gas-phase protonolysis TS for SiH2I2 + (CH3)2NNH2 → SiH2INHN(CH3)2 + HI, singlet path by ωB97X-D3(BJ) => H-I distance (forming bond) 1.81 Å, H-I Mayer bond order (forming bond) 0.73